First-principles data

Q: What does DFT-HSE06 give for chalcopyrite CdGeP₂ (space group No. 122) (uniaxial [001] strain of -1%)?
A: The mean transverse normal strain is 0.349 %.

Task: estimate the DFT (LDA) result for BaLaAu₂Sn₂ (space group No. 164) (uniaxial [0001] strain of +1.5%).
Answer: density of electronic states g(E) within roughly 0.2 eV on either side of the Fermi level 0.672 states/eV per atom

Task: estimate the SevenNet-0 (machine-learned potential) result for NaYSeTe (space group No. 24).
Answer: atomic volume 34.2 Å³ per atom

Task: estimate the PET-OMAD-S (machine-learned potential) result for CaHfSb (space group No. 129) (remark: without LO-TO splitting).
Answer: maximum zone-center phonon frequency (no LO-TO splitting) 196 cm^-1

Task: estimate the DFT-HSE06 result for TaZrMo₄ (space group No. 216) (fixed HfZrMo₄ cell) (remark: without LO-TO splitting).
Answer: maximum zone-center phonon frequency (no LO-TO splitting) 332 cm^-1

Task: estimate the DFT-PBEsol result for HgZn₂SSe₂ (space group No. 44).
Answer: ΔEf -0.51 eV per atom

Q: What does DFT-HSE06 give for Au₃Al (space group No. 71)?
A: The theoretical Eg is 0.00 eV.

Q: What does PET-OMat-S (machine-learned potential) give for wurtzite-stannite Cu2CdGeS4 (space group Pmn21)?
A: The ΔEf is -0.42 eV per atom.

Q: What does evGW0@PBEsol give for Au₂HgSiS₃Se (space group No. 8)?
A: The theoretical Eg is 1.64 eV.

Task: estimate the SevenNet-l3i5 (machine-learned potential) result for Hg₃PtSn₈ (space group No. 221).
Answer: atomic volume 29.5 Å³ per atom

Task: estimate the DFT-r2SCAN result for La2O2Te (space group P-3m1).
Answer: bulk elastic modulus 85 GPa

Q: What does PET-OMat-S (machine-learned potential) give for SnPbGe₂Si₈ (space group No. 1)?
A: The lowest optical-branch frequency at the BZ center (negative for an imaginary mode) is 53.67 cm^-1.

Q: What does DFT-r2SCAN give for CoCuAu₈ (space group No. 65) (remark: not the ground state; doubtful)?
A: The density of electronic states g(E) within roughly 0.2 eV on either side of the Fermi level is 0.249 states/eV per atom.

Task: estimate the MACE-MPA-0 (machine-learned potential) result for Cs₂RbI₃ (space group No. 164).
Answer: ΔEf -1.67 eV per atom

Q: What does HSEsol+SOC give for Zr₃CuPtNiAl₃ (space group No. 174) (remark: doubtful: the average over energy may be far from the value at the Fermi level itself, and can even change the other way)?
A: The density of electronic states g(E) within roughly 0.2 eV on either side of the Fermi level is 0.369 states/eV per atom.

Q: What does MACE-MPA-0 (machine-learned potential) give for ordered CaAl₀.₇₅Ga₀.₂₅AsO (space group No. 1)?
A: The isotropic shear modulus μ (Hill approximation) is 19.26 GPa, the Hill-averaged Young's modulus is 52.48 GPa, the νH is 0.363, the longitudinal wave speed cL in a polycrystal is 5.035 km/s, the vt (polycrystal) is 2.338 km/s and the Debye temperature ΘD from the average sound velocity is 289.4 K.

Q: What does PET-OMat-S (machine-learned potential) give for NiPt₃Al₈ (space group No. 221)?
A: The lowest optical-branch frequency at the BZ center (negative for an imaginary mode) is 94.81 cm^-1.

Task: estimate the r2SCAN+SOC result for Al₅N₂P₂Sb (space group No. 160) (uniaxial [112̄0] strain of +0.75%) (remark: doubtful).
Answer: density of electronic states g(E) within roughly 0.2 eV on either side of the Fermi level 0.170 states/eV per atom

Task: estimate the optB88-vdW result for CsIrTe₂ (space group No. 194).
Answer: bulk elastic modulus 48 GPa

Q: What does DFT-PBEsol give for NaGaSiO4 (space group I-4)?
A: The ΔEf is -2.34 eV per atom.

Q: What does DFT-HSE06 give for rocksaline MgMoN₂?
A: The theoretical Eg (direct) is 2.413 eV.

Q: What does evGW0@PBEsol give for Rh2O3(II)-type In₂O₃ (+1.5% strain along [010], no Poisson relaxation)?
A: The theoretical Eg (direct) is 1.749 eV.
In the lab, unstrained In2O3 (bixbyite, Ia-3) shows a band gap of 2.9 eV.

Q: What does DFT-PBEsol give for Ti2SiN (space group P63/mmc)?
A: The ΔEf is -1.37 eV per atom.

Q: What does r2SCAN+D3(BJ) give for TaVCSe2 (space group P3m1)?
A: The atomic volume is 16.0 Å³ per atom.